Pb₃Si₅ (Pmm2) by optB88-vdW -> electronic density of states near the Fermi level (within about 0.4 eV) 0.262 states/eV per atom, Hill shear modulus 19.50 GPa, aggregate Young's modulus Y (VRH) 51.20 GPa, ω_max(Γ) of the simulation cell 429.3 1/cm, ν (Hill average) 0.313, longitudinal sound speed in the polycrystalline material 3.536 km/s
Ca₁₀CuAg (I4/mmm), -2.4% (110) biaxial strain by DFT-HSE06 -> electronic density of states near the Fermi level (within about 0.4 eV) 0.790 states/eV per atom, E(ε) − E(0) 6.034 meV per atom, avg. in-plane stress (+ = tension) -1.042 GPa
Mg3Hf2TiZr3Pd3 (Cmm2) by DFT (LDA) -> electronic density of states near the Fermi level (within about 0.4 eV) 0.653 states/eV per atom
W₃Zn₂CdAl₆ (Fmmm) by r2SCAN+SOC -> electronic density of states near the Fermi level (within about 0.4 eV) 0.096 states/eV per atom
Mg3TaNb2N6 (C2/m) by DFT-PBEsol -> electronic density of states near the Fermi level (within about 0.4 eV) 0.321 states/eV per atom, energy relative to the composition-weighted average of MgTaN₂ and MgNbN₂ in their R3̄m forms -4.116 meV per atom
InAlBSb₃ (Cm) by DFT-HSE06 -> electronic density of states near the Fermi level (within about 0.4 eV) 0.052 states/eV per atom
NbIr3 (Pm-3m) by AM05 -> electronic density of states near the Fermi level (within about 0.4 eV) 0.427 states/eV per atom
Sc₃LaAl₈ (P3m1) by DFT-PBEsol -> electronic density of states near the Fermi level (within about 0.4 eV) 0.613 states/eV per atom, Hill shear modulus 59.47 GPa, aggregate Young's modulus Y (VRH) 144.1 GPa, elastic stiffness constant C11 169.9 GPa, elastic stiffness constant C12 45.42 GPa, elastic stiffness constant C13 45.81 GPa
HfTa₂Ti₃N₆ (P6̄m2) by OFR2 -> electronic density of states near the Fermi level (within about 0.4 eV) 0.386 states/eV per atom
CaPd₂Sn (C2/m) by DFT (LDA) -> electronic density of states near the Fermi level (within about 0.4 eV) 0.478 states/eV per atom
L12 Pt₃Mg by optB86b-vdW -> electronic density of states near the Fermi level (within about 0.4 eV) 0.785 states/eV per atom
LaPd5Sn2 (I4/mmm) by vdW-DF-C09 -> electronic density of states near the Fermi level (within about 0.4 eV) 0.354 states/eV per atom
Ir₁₀NiAg (I4/mmm) by DFT (LDA) -> electronic density of states near the Fermi level (within about 0.4 eV) 1.062 states/eV per atom
CoPt₂Pd (P1̄) by DFT (LDA) -> electronic density of states near the Fermi level (within about 0.4 eV) 1.340 states/eV per atom, spin polarisation near the Fermi level -47.93 %, largest local spin magnetic moment μ_spin 1.950 Bohr magnetons
Zr₂Pd₄HgAu (Cmmm) by GAM -> electronic density of states near the Fermi level (within about 0.4 eV) 0.496 states/eV per atom, ω_max(Γ) of the simulation cell 205.4 1/cm
Ta₃NbAs₄S₄ (Pm) by r2SCAN+rVV10 -> electronic density of states near the Fermi level (within about 0.4 eV) 0.576 states/eV per atom